First-principles data

With HSE03, we obtain for a neutral Se vacancy (site 2 of 3) in a sheet of Bi2Sb2Se3Te3 (20-atom cell) (remark: doubtful) an electron affinity χ of 4.56 eV. Calculations on chromium disilicide(110) surface (I4/mmm, No. 139) (film thickness 6.5 Å) with r2SCAN (remark: doubtful) yield a work function of 4.26 eV. Measurements on CrSi2 (P6222) find a work function of 3.9 eV (approximate mid-value of reported values). Calculations on FeNiTlS$_2$(100) surface (I-4m2, No. 119) (film thickness 3.7 Å) with PBEsol (remark: not the ground state) yield a mean distance to the closest neighbouring atom of 2.315 Å, a film thickness t from the outermost nuclear positions of 2.894 Å and a shortest interatomic distance d$_{min}$ of 2.128 Å. With PBE+D3(BJ), we obtain for chalcopyrite copper gallium diselenide (remark: doubtful: it includes the strain energy of another functional's geometry) a formation energy per atom of -0.43 eV atom⁻¹. In the lab, it shows a formation enthalpy of -316.6 kJ/mol.